Calculated properties

Calculations on cubic RuAl(100) on top of hexagonal Na3As(10-10), lattice match 3 with r²SCAN+rVV10 yield a minimum distance across the interface d_min of 2.45 Å and an interfacial dipole energy of 2.48 eV.

With r²SCAN+rVV10 with HSE06 band edges, we obtain for anti-Ruddlesden-Popper Ca4P2O(001) grown on orthorhombic CaB2O4(101) a valence band step from CaB2O4 to Ca4P2O of 4.22 eV and a conduction band step from CaB2O4 to Ca4P2O of -0.967 eV.

Calculations on the PdSi/Ga2AsSb(001) contact with DFT (r2SCAN) yield an energy per unit interface area of 0.582 J/m2.

With r²SCAN+rVV10 with HSE06 band edges, we obtain for cubic SrS(100) grown on tetragonal FeGa3(001) a valence band step from FeGa3 to SrS of -2.13 eV and a conduction band step from FeGa3 to SrS of 0.361 eV.